With r2SCAN meta-GGA, we obtain for the orthorhombic Ca2ZnO3(010) surface (#71) (14.0 Å thick film) a surface energy of 0.69 J/m².
Calculations on the (10-10) surface of RhB (P63/mmc) (11.6 Å film) with DFT-LDA (remark: doubtful: it includes the strain energy of another functional's geometry) yield a surface energy of 2.90 J/m².
With DFT (PBEsol), we obtain for the (110) surface of Ta3As (I-4) (14.5 Å film) a surface energy of 2.03 J/m².
With PET-OMAD-S (machine-learned potential), we obtain for the tetragonal Ir3Rh2(110) surface (#139) (5.7 Å thick film) a surface energy of 2.89 J/m².
With r²SCAN+rVV10, we obtain for the monoclinic MnAlB(010) surface (#12) (5.8 Å thick film) (remark: doubtful: it includes the strain energy of another functional's geometry) a surface energy of 2.32 J/m².
With HSE06 hybrid DFT, we obtain for the orthorhombic Sr2IrAuIn4(010) surface (#38) (9.0 Å thick film) (remark: doubtful: it includes the strain energy of another functional's geometry) a surface energy of 0.91 J/m².
With HSEsol, we obtain for the tetragonal Ta3Mo4Cr(110) surface (#123) (8.9 Å thick film) (remark: doubtful: it includes the strain energy of another functional's geometry) a surface energy of 3.17 J/m².
With vdW-DF3-opt1, we obtain for the rhombohedral ordered PbS0.2Te0.8(11-20) surface (#166) (9.0 Å thick film) (remark: doubtful: it includes the strain energy of another functional's geometry) a surface energy of 0.42 J/m².
Calculations on the orthorhombic Sc2InAl2N5(010) surface (#44) (6.6 Å thick film) with DFT (PBEsol) yield a surface energy of 1.08 J/m².
Calculations on the orthorhombic HgZnSSe(110) surface (#17) (12.2 Å thick film) with PET-MAD-S 1.6 (machine-learned potential) yield a surface energy of 0.29 J/m².
With DFT (PBEsol), we obtain for the monoclinic ScPdIn2(110) surface (#12) (6.7 Å thick film) a surface energy of 1.16 J/m².
With r2SCAN meta-GGA, we obtain for the (110) surface of Rb2IrO2F4 (C2/m) (10.3 Å film) a surface energy of 0.25 J/m².